Simulation summary

crystal	case	theory	remark	ΔEIS(V 2p3/2) relative to V bonded to O and 3 Cl in gaseous VOCl3 [eV]
α-cristobalite SiO2(101) with 4.9 single silanols per nm²	V atom (in ClOV; bonded to O and Cl, and to 2 O of the surface) of the adsorbed product of the step O-VOCl2* + H → O-VOCl* + HCl (earlier: VOCl3 binds at O-H and loses Cl as HCl), coverage 0.61 per nm²	r²SCAN ΔSCF on r²SCAN+rVV10 geometries	not checked against measurements; the product may have lower forms; about the mean of a spin-split line; less sure for a transition metal in a compound	-1.88